Computed values

GGA-PBEsol gives VFeSb in F-43m (remark: without LO-TO splitting) a top optical phonon of 283 cm-1.
PET-OMat-S (machine-learned potential) predicts that Ti2VCN2 in I4/mmm (remark: without LO-TO splitting) has a top optical phonon of 660 cm-1.
GGA-PBEsol gives gamma AlTi ((001) biaxial strain, ε_∥ = +3%, ε_⊥ = 0) (remark: without LO-TO splitting) a top optical phonon of 281 cm-1.
PET-OMat-S (machine-learned potential) gives RuNbN in P4/nmm (remark: without LO-TO splitting) a top optical phonon of 546 cm-1.
rigid-ion Morse (force field) predicts that ZnMgO2 in R3m ((0001) in-plane biaxial strain of +0.75%) (remark: without LO-TO splitting) has a top optical phonon of 641 cm-1.
r²SCAN predicts that AuCuAl2 in P3m1 (remark: without LO-TO splitting) has a top optical phonon of 347 cm-1.
GGA-PBEsol predicts that AgScSe2 in P-3m1 ((0001) in-plane biaxial strain of -0.75%) (remark: without LO-TO splitting) has a top optical phonon of 264 cm-1.
GGA-PBEsol gives AlInSc2N4 in R-3m (remark: without LO-TO splitting) a top optical phonon of 672 cm-1.